Calculated properties

PBE predicts that a W₂NbCN₂(1 0 0) slab [C2] (12.1 Å film) has a work function of 3.62 eV.
PBEsol gives a bcc Fe(1 1 1) slab [Im3̄m] (11.3 Å film) a work function of 4.05 eV. In the lab, it shows a work function of 4.3 eV (single crystal, (111) face).
PBE gives the (100) surface of PdNiSi2 [P21] (9.1 Å film) a work function of 4.88 eV.
PBEsol predicts that a MgCaGe₂Si₂(112̄0) slab [R3m] (3.8 Å film) has a work function of 4.03 eV.